Calculated properties

PBE0-D3(BJ)//ωB97X-D3(BJ) predicts that the gas-phase oxidative addition of HI to CuCl to form CuHClI (remark: the same calculation in ωB97M-V missed its lab check on transition metals' reaction enthalpies; a species has a lower, rearranged form; a species is a high-lying triplet, not what would really form) has a reaction enthalpy at 298 K of 89.8 kJ/mol. r2SCAN + SOC predicts that Zr2CS MAX phase (space group P63/mmc) (r2SCAN structure) has a ballistic conductance per area (across the (0001) plane) of 0.165 ×10¹⁵ S/m², a ballistic conductance per area (across the (10-10) plane) of 0.281 ×10¹⁵ S/m², a ballistic conductance per area (across the (11-20) plane) of 0.279 ×10¹⁵ S/m² and a ballistic conductance per area (across the (10-11) plane) of 0.278 ×10¹⁵ S/m². harmonic transition-state theory on rev-vdW-DF2 predicts that the elementary step CHCHCC* + * → C2H2* + C2* on Mo(110) (remark: this method missed its lab check on barriers) has a log10 of the forward rate constant in s⁻¹ (200 °C) of 10.3, a log10 of the forward rate constant in s⁻¹ (300 °C) of 10.8, a log10 of the forward rate constant in s⁻¹ (400 °C) of 11.1 and a log10 of the backward rate constant in s⁻¹ (300 °C, per site at unit coverages) of 1.0. PBE0-D3(BJ)//ωB97X-D3(BJ) predicts that the gas-phase ion-pair formation e⁻ + Al(NCO)3 → Al(NCO)2⁺ + NCO⁻ + e⁻ (remark: not checked against measurements) has a thermochemical threshold energy at 0 K of 9.46 eV. rev-vdW-DF2//r2SCAN+rVV10 predicts that the reaction SiCl2(g) → SiCl2* (addition to dangling bonds; the Si atom bridges the two sites) at the two atoms of one dimer (bare Si and bare Si) on Cl/Si(001)-(2×1), Cl-covered everywhere but the reaction site (2.36 nm² cell) (remark: not checked against measurements) has a reaction energy (from the separated reactants to the product) of -2.15 eV. r2SCAN + a Boltzmann size-effect model predicts that Cu3Al (space group Pmmn) ((011) top surface, current in that plane and perpendicular to [100], single crystal with fully diffuse surfaces, with the a axis shorter than b) (remark: not checked against measurements; its bulk resistivity comes from a calculation that missed its lab check) has a square-wire resistivity at 295 K (5 nm wide) of 24.4 μΩ cm, a square-wire resistivity at 295 K (10 nm wide) of 14.8 μΩ cm and a square-wire resistivity at 295 K (20 nm wide) of 9.91 μΩ cm. r2SCAN gives an O self-interstitial (O_i) in bixbyite diindium trioxide (charge +2, C1 symmetry, local vibrational mode: the highest of 2) a share of the mode's kinetic energy (on the defect's O) of 0.59, a share of the mode's kinetic energy (on an O 1.44 Å from the defect's O) of 0.28, a share of the mode's kinetic energy (on an O 1.46 Å from the defect's O) of 0.13 and an angle of the motion from a ⟨111⟩ direction (for the defect's O) of 17 degrees. r2SCAN+rVV10 gives the reaction O-H* + SiCl4 → O-SiCl3* + HCl on amorphous Al2O3 with 7.2 OH per nm² (1.11 nm² cell) (remark: one patch of a glass that a learned potential made; other bonds change too; the slab has a lower form) a length of the new Si-O bond in the product of 1.56 Å. HSE06 on r2SCAN geometries predicts that an O atom (bonded to 2 In and 2 Ga; 3.01 Å from the defect) at an O vacancy (charge 0; the missing O was bonded to 2 In and 2 Zn; nearest metals In at 1.3 Å, In at 1.8 Å, Zn at 2.3 Å, Zn at 2.7 Å and Ga at 3.5 Å) in a-In–Ga–Zn–O with cation ratio In:Ga:Zn = 2:1:1 (remark: such values missed their lab check; a learned potential made the glass; includes a lasting rearrangement of the glass; the sign means little, as η is near 1) has a quadrupole coupling C_Q of ¹⁷O of 2.53 MHz. r2SCAN on r2SCAN+rVV10 geometries gives reacted WOCl4 (split into Cl3OW (on Ru) and Cl (on Ru)) on bare Ru(0001) surface (coverage 0.99 per nm²) (remark: other products may be lower) a work function with the adsorbate of 5.13 eV. r2SCAN predicts that a Ga atom (bonded to 4 O at 1.79 to 1.89 Å) in a-In–Ga–Zn–O with cation ratio In:Ga:Zn = 4:2:3 (defect-free, quenched sample 6) (remark: such values missed their lab check; a learned potential made the glass) has a quadrupole coupling C_Q of ⁷¹Ga of 16.4 MHz and a field-gradient asymmetry η of 0.52. r2SCAN+rVV10 predicts that a free-standing (010) film of 6 cation layers cut from monoclinic (P21/c) HfO2 (at -3% biaxial strain, bare) (remark: the same calculation in HSE06 missed its lab check; the k-mesh can miss a band edge) has an ionisation energy (from the bulk band edge, mean of both faces) of 8.46 eV. harmonic transition-state theory on RPBE//rev-vdW-DF2 predicts that the reaction CCCC* → 2 C2* on Si-terminated MnP-type RhSi(011) (axes b < a < c) has a log10 of the forward rate constant in s⁻¹ (200 °C) of -11.4, a log10 of the forward rate constant in s⁻¹ (300 °C) of -7.2, a log10 of the forward rate constant in s⁻¹ (400 °C) of -4.3 and a log10 of the backward rate constant in s⁻¹ (300 °C, per site at unit coverages) of 0.4. PBEsol predicts that Rh_2 cluster adsorbed on W(110) (lowest form found, unreacted with the surface) (remark: the same calculation in r2SCAN+rVV10 missed its lab check) has a binding energy per atom against isolated adatoms (positive if bound) of 0.04 eV, an energy to detach one atom as an isolated adatom of 0.08 eV, an energy per atom relative to the bulk metal of -0.45 eV and a binding energy per atom against free atoms (positive if bound) of 7.12 eV. B2GP-PLYP-D3(BJ)//ωB97X-D3(BJ) gives the gas-phase ion-pair formation e⁻ + Al(iPr)2 → Al(iPr)⁺ + iPr⁻ + e⁻ (remark: not checked against measurements) a thermochemical threshold energy at 0 K of 8.92 eV. r2SCAN-D4//ωB97X-D3(BJ) predicts that the gas-phase dissociative ionization e⁻ + SiH2(NMe2) → SiH2 + NMe2⁺ + 2 e⁻ (remark: not checked against measurements; a ground state's spin is unsure; the ion is taken intact, though it has a lower isomer) has a thermochemical threshold energy at 0 K of 11.71 eV. ωB97M-V/SMD//B3LYP-D4 with 12 explicit outer waters plus a DLPNO-CCSD(T) correction found without them predicts that complex formation in water (C6H6O2 + [Hf(OH)6]²⁻ → [Hf(C6H4O2)(OH)4]²⁻ + 2 H2O) (ligand, in any protonation state: catecholate) (remark: not checked against measurements, and ωB97M-V/SMD's mean absolute error on binding constants is 1.8 log units; a structure keeps a stray imaginary mode) has a log10 of the equilibrium constant at 25 °C of 10.5. HSE06 predicts that K incorporated on the Zr sublattice (K_Zr) in polar orthorhombic zirconium(IV) oxide (remark: this charge state isn't settled) has a distance from the K atom to its nearest neighbour, O (charge -3) of 2.31 Å and a displacement of the K atom from the lattice site (charge -3) of 0.09 Å. harmonic transition-state theory on rev-vdW-DF2 gives the reaction CH2CHCHC* → CHCHCHC* + H* on Ru/Si-terminated CsCl-type RuSi(110) (remark: this method missed its lab check on barriers) a log10 of the forward rate constant in s⁻¹ (200 °C) of 5.6, a log10 of the forward rate constant in s⁻¹ (300 °C) of 6.9, a log10 of the forward rate constant in s⁻¹ (400 °C) of 7.9 and a log10 of the backward rate constant in s⁻¹ (300 °C, per site at unit coverages) of 9.1. HSE06 on r2SCAN geometries predicts that an O atom (bonded to 4 Zn at 1.91 to 2.05 Å) in indium zinc oxide (amorphous, 1 In per 3 Zn) (defect-free, quenched sample 4) (remark: such values missed their lab check; a learned potential made the glass; the sign means little, as η is near 1) has a quadrupole coupling C_Q of ¹⁷O of 2.81 MHz. r2SCAN+rVV10//rev-vdW-DF2 gives the reaction CH3C(CH2)CH2* → tmm* + H* on Si-terminated tetragonal WSi2(112) (tmm: trimethylenemethane) (remark: the same calculation in rev-vdW-DF2 missed its lab check) an activation barrier from the adsorbed reactant of 1.07 eV. rev-vdW-DF2//r2SCAN+rVV10 gives a neutral Si atom on Ga's site in clean GaAs(111)B-2×2 (1.66 nm² cell) (remark: r2SCAN+rVV10 missed its lab check) a segregation energy from the sixth atomic layer to the fourth atomic layer (negative if favourable) of 0.03 eV. r2SCAN gives an In atom (with a share of the trapped electrons; neighbours O at 2.14, 2.16, 2.21 and 2.36 Å; nearest metal In at 2.69 Å; 2.25 Å from the defect) at an O vacancy holding one H (charge -1; as H on metal; the missing O was bonded to 3 In; nearest metals In at 2.1 Å, In at 2.2 Å, In at 2.3 Å, In at 2.6 Å and In at 3.6 Å) in a-In–Ga–Zn–O with cation ratio In:Ga:Zn = 10:1:1 (remark: a learned potential made the glass; it may ionize in a larger cell; metals trap two of the electrons, and in HSE06 such forms are almost never as stable as charge +1) a gain of s electrons in the atom's sphere (relative to the same atom without the defect) of 0.17. ωB97X-D3(BJ) predicts that gaseous ClNO2⁺ (doublet, in loosely held pieces, cation of: nitryl chloride) has a harmonic wavenumber (mode 1 of 6 in ascending order) of 98 cm-1, a harmonic wavenumber (mode 2 of 6 in ascending order) of 110 cm-1, a harmonic wavenumber (mode 3 of 6 in ascending order) of 618 cm-1, a harmonic wavenumber (mode 4 of 6 in ascending order) of 666 cm-1, a harmonic wavenumber (mode 5 of 6 in ascending order) of 1500 cm-1 and a harmonic wavenumber (mode 6 of 6 in ascending order) of 2504 cm-1. rev-vdW-DF2 gives star-C4 adsorbed on Al-terminated Al3Ti(110) (star-C4: three bare carbon atoms around a fourth) a work function change on adsorption (one adsorbate per 1.4 nm²) of 0.03 eV and a highest harmonic wavenumber of the adsorbate of 1270 cm-1. DD-r2SCAN gives a C self-interstitial (C_i) in 4H-carborundum (net spin 1 μB at charge +1 and 2 μB at charge 0) (remark: the spin is unsure; such values missed their lab check) a relaxation energy (charge +1, from the geometry of charge 0) of 0.46 eV, a Huang Rhys factor (charge +1, from the geometry of charge 0) of 6.1, an effective phonon energy (charge +1, along the +1/0 configuration coordinate) of 68 meV, a relaxation energy (charge 0, from the geometry of charge +1) of 0.48 eV, a Huang Rhys factor (charge 0, from the geometry of charge +1) of 6.1 and an effective phonon energy (charge 0, along the +1/0 configuration coordinate) of 72 meV. ωB97M-V//ωB97X-D3(BJ) predicts that gaseous TiCl2(OtBu) (name: (tert-butoxo)dichlorotitanium) (remark: not checked against measurements) has a vertical ionization energy of 8.40 eV, an adiabatic ionization energy of 8.06 eV, an adiabatic electron affinity of 1.38 eV and an anion vertical detachment energy of 1.82 eV. RPBE//rev-vdW-DF2 gives the surface reaction Si3H8(ads) + Br(ads) → SiH3SiH2SiH2(ads) + HBr(ads) on Si-terminated C49 TiSi2(021) (a < c < b setting) (remark: an adsorbate has partly split) an activation barrier from the separately adsorbed reactants of 0.97 eV. HSE06 gives LiLaSn2 (space group Cmcm) (r2SCAN structure, axes c < a < b) a product ρλ of resistivity and mean free path (constant mean free path, along a) of 24.4 ×10⁻¹⁶ Ω m², a product ρλ of resistivity and mean free path (constant mean free path, along b) of 75.1 ×10⁻¹⁶ Ω m², a product ρλ of resistivity and mean free path (constant mean free path, along c) of 26.0 ×10⁻¹⁶ Ω m² and a product ρλ of resistivity and mean free path (constant mean free path, from the conductivity's mean over directions) of 32.4 ×10⁻¹⁶ Ω m². LAK on r2SCAN geometries gives an O atom (bonded to 1 In, 2 Ga and 1 Zn; to 1 In and 2 Ga without the defect; 3.90 Å from the defect) at an O vacancy (charge +2; the missing O was bonded to 2 In and 1 Zn; nearest metals In at 2.2 Å, Zn at 2.3 Å, In at 2.4 Å, Ga at 3.2 Å and In at 3.5 Å) in amorphous InGaZnO4 of low density (4.75 g/cm³) (remark: such values missed their lab check; a learned potential made the glass; includes a lasting rearrangement of the glass) a quadrupole coupling C_Q of ¹⁷O of 4.44 MHz. ωB97X-D3(BJ) gives gaseous ZrCpMe2⁻ (singlet, anion of: (cyclopentadienyl)dimethylzirconium) (remark: a ground state's spin is unsure) a zero-point energy of 4.047 eV. r2SCAN-D4//ωB97X-D3(BJ) gives the gas-phase dissociative electron attachment e⁻ + SnMe3Et → SnMe2Et⁻ + CH3 (remark: not checked against measurements) a thermochemical threshold energy at 0 K of 1.15 eV.